{"compound": "TiTa5", "space_group": "#12", "method": "DFT-PBEsol", "remark": "without LO-TO splitting", "highest-frequency Γ mode without LO–TO splitting [cm⁻¹]": 187}
{"compound": "P2Se", "space_group": "P21/m", "system": "+0.75% biaxial strain in the (001) plane", "method": "rSCAN", "calculated energy band gap [eV]": 0.27}
{"compound": "CaPtP", "space_group": "#194", "method": "DFT (r2SCAN)", "average volume per atom [A^3/atom]": 20.0}
{"compound": "Pb2CdTeO6", "space_group": "#225", "method": "hybrid DFT (HSE06)", "enthalpy of formation [eV/atom]": -1.07}